{"compound": "MAX-phase Ti₂AlN (10-10)", "method": "r2SCAN+rVV10", "E_vac − E_F [eV]": 4.02}
{"compound": "UMoSi (101)", "space_group": "Pnma", "method": "r²SCAN", "remark": "on (101), next to Si and U", "r2SCAN dissociative adsorption energy of H₂ (adjacent fragments) [eV]": -0.65}
{"compound": "Cu₃As (tricopper arsenide)", "space_group": "P6₃/mmc", "method": "r²SCAN", "shear modulus of elasticity [GPa]": 29, "E [GPa]": 81}
{"compound": "Ta₃GaC", "space_group": "Cmcm", "system": "Oᵢ defect", "method": "r²SCAN", "binding energy for single-O insertion [eV]": 2.66, "ΔV_rel(O_i) [Å³]": 7.2, "ΔM_tot of the cell on adding one O atom [Bohr magnetons]": 0.00}
{"compound": "Cd₂Ge₂AsP₃ (11-1)", "space_group": "C2", "method": "r²SCAN", "surface formation energy [J/m²]": 0.68}
{"compound": "EuLu2O4", "space_group": "Pnma", "method": "r²SCAN", "crystal density [g/cm3]": 9.77, "energy relative to competing phases [meV/atom]": -1, "E_coh [eV atom⁻¹]": 6.80}
{"compound": "TiV₂C (023)", "space_group": "Cmcm", "method": "r²SCAN", "E_vac − E_F [eV]": 4.40}
{"compound": "Rh₂AlSi₂", "space_group": "P-3m1", "method": "r²SCAN", "volume [Å³/atom]": 14.3}
{"compound": "Ni₂CrO₂(BO₃)", "space_group": "Pbam", "system": "V(O)× defect", "method": "r2SCAN+U", "change in net magnetic moment per vacancy [Bohr magnetons]": 0.00}
{"compound": "MgAlSi (210)", "space_group": "Pnma", "method": "r²SCAN", "remark": "on (210), N next to Al and Mg, H to Si", "r2SCAN dissociative adsorption energy of NH₃ (adjacent fragments) [eV]": -0.98}
{"compound": "Y₃Cu₂ (041)", "space_group": "Cmmm", "method": "r²SCAN", "surface formation energy [J/m²]": 1.13}
{"compound": "Ga₄V₂O₉", "space_group": "C2/m", "method": "r2SCAN+U", "magnetization M [μ_B/atom]": 0.00}
{"compound": "Cu₂CdSiSe₄", "space_group": "Pmn2₁", "method": "r²SCAN", "computed direct gap E_g^dir [eV]": 0.80}
{"compound": "TiNb₂B₄ (112)", "space_group": "Immm", "method": "GGA-PBEsol", "E_vac − E_F [eV]": 4.32}
{"compound": "Ga₂Se₅", "space_group": "C2/m", "method": "r2SCAN+D4", "magnetization M [μ_B/atom]": 0.00}
{"compound": "LaP7", "space_group": "P21/c", "system": "Ga on P's site", "method": "r2SCAN, against HSE06's band edges", "acceptor level above the VBM [eV]": 1.02, "deepest defect level measured from the nearest band edge [eV]": 0.42, "defect PL peak position [eV]": 0.64, "classical capture barrier [eV]": 0.28}
{"compound": "Dy₂TeS₂", "space_group": "Pnma", "method": "r²SCAN", "volume [Å³/atom]": 24.2}
{"compound": "ScMg₂Pt", "space_group": "Cmcm", "method": "r²SCAN", "formation energy from the elements [eV atom⁻¹]": -0.69}
{"compound": "Nb3Ni3Ga2", "space_group": "Cmcm", "system": "(010) surface, no spin", "method": "r²SCAN", "E_vac − E_F [eV]": 4.67}
{"compound": "Cd₃₂AlSe₈S₂₄", "space_group": "Cm", "system": "non-spin-polarized", "method": "r2SCAN+rVV10", "volume [Å³/atom]": 25.8}
{"compound": "Zr₆O (0001)", "space_group": "P-31m", "method": "r²SCAN", "surface formation energy [J/m²]": 1.66}
{"compound": "Cu₈In₄Al₄PTe₁₅", "space_group": "P1", "method": "r²SCAN", "shear modulus of elasticity [GPa]": 22, "E [GPa]": 59}
{"compound": "wulfenite (PbMoO4)", "space_group": "I41/a", "system": "(123) surface", "method": "r²SCAN", "surface formation energy [J/m²]": 0.33}
{"compound": "AlSiCN", "space_group": "P3m1", "method": "DD-r2SCANH", "computed band-gap energy [eV]": 5.06}